First-principles data

PBEsol run on LiIrGa2 (Fm-3m), neutral Ga-on-Li antisite, 32-atom cell finished: mean density of states in a window of roughly ±0.4 eV centred on EF = 0.406 states/eV per atom
HSE06 run on D024 TiPd3, Pb-for-Ti substitution (Pb_Ti) (site 2 of 2), 1 in 12 finished: mean density of states in a window of roughly ±0.4 eV centred on EF = 0.238 states/eV per atom
PBEsol run on WSn3S5Se3 (#8), P-for-S substitution (P_S) (site 1 of 3), 1 in 10 finished: mean density of states in a window of roughly ±0.4 eV centred on EF = 0.365 states/eV per atom
N12 run on CrPt2Ni (#119), Ag-for-Ni substitution (Ag_Ni), 1 in 8 finished: mean density of states in a window of roughly ±0.4 eV centred on EF = 1.181 states/eV per atom, total spin moment ms of the cell = 0.000 Bohr magnetons, largest atomic spin magnetic moment = 2.275 Bohr magnetons
PBEsol run on MgRh4Al3 (#123), neutral He interstitial (He_i), 32-atom cell finished: mean density of states in a window of roughly ±0.4 eV centred on EF = 0.203 states/eV per atom
r²SCAN+rVV10 run on PdNi7GeSi7 (#6) finished: mean density of states in a window of roughly ±0.4 eV centred on EF = 0.274 states/eV per atom
vdW-DF3-opt1 run on Ti2Rh (#139), Ca-for-Rh substitution (Ca_Rh), 20% Ca finished: mean density of states in a window of roughly ±0.4 eV centred on EF = 0.953 states/eV per atom
r2SCAN run on MgTiZn6 (#123), neutral vacant Mg site (Va_Mg), 32-atom cell finished: mean density of states in a window of roughly ±0.4 eV centred on EF = 0.560 states/eV per atom
rVV10 run on Hf4SSe6Te (#156), I-for-Se substitution (I_Se) (site 6 of 6), 1 in 24 finished: mean density of states in a window of roughly ±0.4 eV centred on EF = 0.237 states/eV per atom
vdW-DF-cx run on rutile iridium(IV) oxide finished: mean density of states in a window of roughly ±0.4 eV centred on EF = 0.483 states/eV per atom
r2SCAN run on WAl12 (#204), Be-for-Al substitution (Be_Al), 8.33% Be finished: mean density of states in a window of roughly ±0.4 eV centred on EF = 0.392 states/eV per atom
GAM run on Zr5Si4 (#193), Ge-for-Si substitution (Ge_Si) (13-fold site), 1 in 16 finished: mean density of states in a window of roughly ±0.4 eV centred on EF = 0.517 states/eV per atom